Simulation summary

optB88-vdW predicts that rocksalt LaN (#225) has a longitudinal wave velocity vl of 5.69 km s⁻¹, a transverse sound velocity of 3.20 km s⁻¹ and a TD of 400 K. In the lab, it shows a Debye temperature of 300 K (calorimetric).